Computed values

crystal  space group  case  theory  remark  result
CH3C(O)2CHC(CH)O* dissociation to CH3C(O)2CHC(C)O* + H* at the (10-11) surface of ruthenium  -  -  RPBE//rev-vdW-DF2  not checked against measurements  reaction energy (each species adsorbed separately) -0.50 eV
Ba-doped polar orthorhombic HfO2 (Pca2₁) with Ba on 3.12% of cation sites and charge-compensating vacancies on 1.56% of O sites  -  (001) film with εxx = εyy = -1% in the film plane, one Hf31BaO63 SQS supercell, homogeneous reversal, former spacer layers carrying the polarization afterwards and former polar layers acting as spacers  LDA  the same calculation in r2SCAN+rVV10 missed its lab check; real films switch at far lower fields  intrinsic coercive field from the path's steepest slope (forward) 15.8 MV/cm; intrinsic coercive field from the path's steepest slope (backward) 13.8 MV/cm
Ir  Fm-3m  -  PBEsol + transition-state theory with r2SCAN vibrations  the same calculation in r2SCAN missed its lab check on diffusion in compounds, but not in pure metals  Arrhenius activation energy at 300 °C of the net-transport (not tracer) diffusivity of Ir 4.69 eV; log10 of the net-transport (not tracer) diffusivity of Ir in cm²/s at 100 °C -62.3; log10 of the net-transport (not tracer) diffusivity of Ir in cm²/s at 300 °C -40.2; log10 of the net-transport (not tracer) diffusivity of Ir in cm²/s at 400 °C -34.1
aqueous cleavage of the Zn-O bond of Zn(OH)(H2O)2-OSn(OH)3 (a cluster model of an oxide of In, Ga, Zn or Sn, such as IGZO or ITO) by water  -  hydrolysis pathway, in pure water, 3 extra water molecules treated explicitly  LC-ωPBE-D3(BJ)/SMD//B3LYP-D4  this method missed its lab check; the metal has fewer neighbors than in many solids, so may react far more easily than its film; the metal may hold too few waters; ωB97M-V's barriers on metals are below measured ones; forms with a further bridge, which can be much lower, were left out  Gibbs energy barrier at 25 °C (largest rise from the reactants or any minimum reached first) 28.6 kJ/mol; log10 of the Eyring rate per bond in s⁻¹ (25 °C, in pure water) 7.8
(101) surface of α-cristobalite SiO2 with a single-silanol density of 4.9 nm⁻²  -  Si atom (in a molecule with no bond to the surface; bonded to O and 3 C) of intact adsorbed SiMe3(OEt), adsorbed at an areal density of 0.61/nm²  r2SCAN ΔSCF on r2SCAN+rVV10 geometries  its lab check passed, but had no case like this  core-level Si 2p3/2 binding energy (from the vacuum level of the adsorbate-free surface, calibrated to one measured line) 106.41 eV; core-level Si 2p3/2 binding-energy shift (relative to the substrate's own line) -2.23 eV; initial-state part of the Si 2p3/2 shift (relative to the substrate's own line) -1.92 eV; final-state (screening) part of the Si 2p3/2 shift (relative to the substrate's own line) -0.31 eV
bare (-111) surface of monoclinic HfO2  -  etch step *Hf + *OH + HCl(g) → *Hf-Cl + H2O(g) (HCl turning OH into H2O; once the site has reacted with 1 HCl), 1.31 nm² supercell  transition-state theory on r2SCAN+rVV10  not checked against measurements; a barrierless path may exist; the products lie above the transition state  log10 of the rate constant of crossing the barrier in s⁻¹ (from the adsorbed state, 25 °C) 10.0; log10 of the rate constant of crossing the barrier in s⁻¹ (from the adsorbed state, 250 °C) 11.0; log10 of the rate constant of crossing the barrier in s⁻¹ (from the adsorbed state, 600 °C) 11.5
S substituting for Al at the coincidence interface of Al-terminated θ-CuAl2(001) with two sheets of graphene  -  one solute atom per 1.08 nm², matched at 3:20 surface cells, rotated by 15°, graphene strained by 3.5% and -0.4%  rev-vdW-DF2  the same calculation in r2SCAN missed its lab check; an idealized interface, with no sites tried inside the graphene  Rice-Wang change in the work of separation per solute atom (negative if embrittling) (solute on the graphene fracture surface) 3.89 eV
anatase TiO2(101) covered with 10.3 F per nm²  -  reaction Ti* + 4 F* + 2 CH4(g) → Ti vacancy + TiF2(CH3)2(g) + 2 HF(g) at a top Ti atom (originally bonded to 4 O and 2 F), 1.16 nm² supercell  ωB97M-V//r2SCAN+rVV10  r2SCAN+rVV10 missed its lab check on which materials etch  overall reaction energy per atom removed 7.72 eV